First-principles data

formula	space group	theory	remark	result
Al2Ge2Y	No. 164	r2SCAN	metallic, and in good metals electrons carry most of the heat	Wiedemann–Franz electronic thermal conductivity at room temperature 40 W/(m K); B/G ratio 1.96; speed of longitudinal sound waves 5.36 km/s; sound velocity v_T (shear mode) 2.95 km/s; average sound velocity 3.29 km/s; Debye temperature T_D 357 K; lower limit of lattice thermal conductivity 0.83 W/(m K)
AgPd5S	No. 123	r2SCAN	metallic, and in good metals electrons carry most of the heat	Wiedemann–Franz electronic thermal conductivity at room temperature 38 W/(m K); B/G ratio 3.82; speed of longitudinal sound waves 4.51 km/s; sound velocity v_T (shear mode) 1.99 km/s; average sound velocity 2.24 km/s; Debye temperature T_D 268 K; lower limit of lattice thermal conductivity 0.76 W/(m K)
AsHgPd5	No. 123	r2SCAN	metallic, and in good metals electrons carry most of the heat	Wiedemann–Franz electronic thermal conductivity at room temperature 79 W/(m K); B/G ratio 3.31; speed of longitudinal sound waves 4.30 km/s; sound velocity v_T (shear mode) 2.00 km/s; average sound velocity 2.25 km/s; Debye temperature T_D 264 K; lower limit of lattice thermal conductivity 0.72 W/(m K)
PtRh2Sc3	No. 123	r2SCAN	metallic, and in good metals electrons carry most of the heat	κ_e at room temperature (Wiedemann–Franz, PBEsol) 84 W/(m K); B/G ratio 6.20; speed of longitudinal sound waves 4.56 km/s; sound velocity v_T (shear mode) 1.66 km/s; average sound velocity 1.89 km/s; Debye temperature T_D 219 K; lower limit of lattice thermal conductivity 0.66 W/(m K)